## Bi₃AsSe₆ (R3m, No. 160)
rVV10 results
ΔE_f: -0.3 eV atom⁻¹

## SrAu₂AlSn (Imm2, No. 44)
DFT (r2SCAN) results
ΔE_f: -0.6 eV atom⁻¹

## Ag₂CdTiTe₄ (I4̄2m, No. 121)
revTPSS results
remark: doubtful: it includes the strain energy of another functional's geometry
ΔE_f: -0.2 eV atom⁻¹

## Ti₂PdNi₃Al₂ (P4̄m2, No. 115)
DFT-PBEsol results
ΔE_f: -0.7 eV atom⁻¹

## HfRuNiZn (Pmmm, No. 47)
rSCAN results
ΔE_f: -0.5 eV atom⁻¹

## La₂Ti₂SiO₉ (C2/m, No. 12)
BEEF-vdW results
ΔE_f: -3.3 eV atom⁻¹

## RbBiTe₂ (R3̄m, No. 166)
DFT (r2SCAN) results
ΔE_f: -0.7 eV atom⁻¹

## TaWMo₂N₄ (Amm2, No. 38)
PET-OMat-S (machine-learned potential) results
ΔE_f: -0.6 eV atom⁻¹

## ZrNbRuC (P6₃mc, No. 186)
MACE-MPA-0 (machine-learned potential) results
ΔE_f: -0.4 eV atom⁻¹

## In5PSb4 (R3m)
hybrid DFT (HSE06) results
ΔE_f: -0.2 eV atom⁻¹

## In₂Se₂S (Cm, No. 8)
r2SCAN+rVV10 results
ΔE_f: -0.7 eV atom⁻¹

## IrRuO₄ (P4̄2₁m, No. 113), 2 + 2 superlattice
DFT (r2SCAN) results
ΔE_f: -1.1 eV atom⁻¹

## YAlSn (P6̄m2, No. 187)
DFT (LDA) results
ΔE_f: -0.5 eV atom⁻¹

## ZrTi₂Cu (P4/mmm, No. 123)
DFT (r2SCAN) results
ΔE_f: 0.0 eV atom⁻¹

## TaRu₅ (P6̄2m, No. 189)
hybrid DFT (HSE06) results
ΔE_f: -0.1 eV atom⁻¹

## InB₃P₂Sb₂ (C2, No. 5)
AM05 results
remark: doubtful: it includes the strain energy of another functional's geometry
ΔE_f: 0.2 eV atom⁻¹

## AuSb2 (Pnnm)
SCAN+rVV10 results
ΔE_f: -0.2 eV atom⁻¹
experiment: AuSb2 (Pa-3): formation enthalpy -4.65 kcal/mol (298 K)

## Zn2Ag2Al (I4/mmm)
DFT (r2SCAN) results
ΔE_f: 0.0 eV atom⁻¹

## Al₆PAs₂Sb₃ (P3m1, No. 156)
r2SCAN+D4 results
ΔE_f: -0.4 eV atom⁻¹

## SrTiN₂ (R3̄m, No. 166)
RPA@r2SCAN results
remark: doubtful: it includes the strain energy of another functional's geometry
ΔE_f: -1.2 eV atom⁻¹

## RbK₂Ag₃Sb₂ (R3̄m, No. 166)
rev-vdW-DF2 results
ΔE_f: -0.3 eV atom⁻¹

## CrMo2Os6Si3 (Immm)
DFT-PBEsol results
ΔE_f: 0.0 eV atom⁻¹

## AgInSnTe₄ (I4̄, No. 82)
SCAN results
remark: doubtful: it includes the strain energy of another functional's geometry
ΔE_f: -0.2 eV atom⁻¹

## HfScZnGa (F4̄3m, No. 216)
DFT (r2SCAN) results
ΔE_f: -0.4 eV atom⁻¹